DFT results

crystal, case, theory, remark, harmonic frequency [cm^-1]
α-quartz SiO2(0001) with 9.7 geminal silanols per nm², "loss peak (mostly the O-H stretch of hydrogen-bonded OH bonded to Si) in the infrared difference spectrum (after less before, reacting groups only, field normal to the surface, 20 cm-1 line width) of the step O-H* + HfCl4 → O-HfCl3* + HCl, 1.4 nm² cell", r2SCAN+rVV10, such values missed their lab check in r2SCAN+rVV10; the product may have lower forms, 3418